Calculated properties

wurtzite AlN, Li_Al-Sc_Al associate, charge -1, spin 1/2, about Cs symmetry, nucleus: Al with 4 N at 1.85 to 1.91 Å, 1.85 Å from the atom with the most spin, mean of 2 alike
functional: r2SCAN on HSE06 geometries
²⁷Al quadrupolar coupling constant: 5.11 MHz
Voronoi spin population of the atom: -0.003 electrons